crystal	space group	method	result
sodium hydride	P6<sub>3</sub>/mmc, no. 194	r²SCAN	energy relative to the most stable decomposition products 37 meV/atom
Pb<sub>4</sub>HgTe<sub>5</sub>	R-3m, no. 166	r²SCAN+rVV10	energy relative to the most stable decomposition products 40 meV/atom
LiAu<sub>2</sub>	Immm, no. 71	r²SCAN	energy relative to the most stable decomposition products 25 meV/atom
CaPt<sub>2</sub>ZnH	P4/mmm, no. 123	r²SCAN	energy relative to the most stable decomposition products 110 meV/atom; DOS(E<sub>F</sub>) 0.24 per eV per atom
CaTaN<sub>2</sub>	R-3m, no. 166	r²SCAN	energy relative to the most stable decomposition products 21 meV/atom; DOS(E<sub>F</sub>) 0.31 per eV per atom
antimony selenoiodide	C2/m, no. 12	r²SCAN+rVV10	energy relative to the most stable decomposition products 26 meV/atom
Ba<sub>3</sub>Zr<sub>2</sub>Se<sub>3</sub>S<sub>4</sub>	I4/mmm, no. 139	r²SCAN+rVV10	energy relative to the most stable decomposition products 12 meV/atom
Cs<sub>2</sub>Nb<sub>3</sub>Sn<sub>5</sub>Br	R-3m, no. 166	r²SCAN	energy relative to the most stable decomposition products 116 meV/atom; DOS(E<sub>F</sub>) 0.41 per eV per atom
BaPtSb	P6<sub>3</sub>/mmc, no. 194	r²SCAN+rVV10	energy relative to the most stable decomposition products 7 meV/atom; DOS(E<sub>F</sub>) 0.90 per eV per atom
RhIrAl2	Fm-3m	r²SCAN	energy relative to the most stable decomposition products -3 meV/atom; DOS(E<sub>F</sub>) 0.29 per eV per atom
Zr<sub>5</sub>Ti<sub>9</sub>S<sub>28</sub>	P2/m, no. 10	r²SCAN+rVV10	energy relative to the most stable decomposition products 14 meV/atom; cohesive energy (E<sub>coh</sub>) 5.42 eV per atom
NaLiBa2Bi2	P-6m2	r²SCAN+rVV10	energy relative to the most stable decomposition products 35 meV/atom
ordered ZrBr<sub>1.5</sub>Cl<sub>1.5</sub>	P-62m, no. 189	r²SCAN+rVV10	energy relative to the most stable decomposition products 6 meV/atom
Tl<sub>4</sub>BSe<sub>3</sub>Cl	R3m, no. 160	r²SCAN	energy relative to the most stable decomposition products 37 meV/atom
Ac<sub>4</sub>Bi<sub>3</sub>Po	Pm-3m, no. 221	r²SCAN+rVV10	energy relative to the most stable decomposition products 8 meV/atom; DOS(E<sub>F</sub>) 0.27 per eV per atom
Na<sub>2</sub>TiO<sub>3</sub>	C2/m, no. 12	r²SCAN	energy relative to the most stable decomposition products 17 meV/atom